Formula  Symmetry  Theory  Cr³⁺ ⁴T2 band energy [eV]  Cr³⁺ ⁴T1(F) band energy [eV]
orthorhombic perovskite BiInO₃  Pna2₁, #33  NEVPT2  1.88  2.86